Task: estimate the r2SCAN result for TaNb10 in C2/m (+1.5% biaxial strain in the (001) plane).
Answer: longest Nb–neighbour distance in the first coordination sphere 2.925 Å and strain component in the direction normal to (001) -2.174 %

Task: estimate the OFR2 result for ordered Hf1.5Ti1.5Ir in #155 (remark: doubtful: it includes the strain energy of another functional's geometry).
Answer: heat of formation -0.51 eV/atom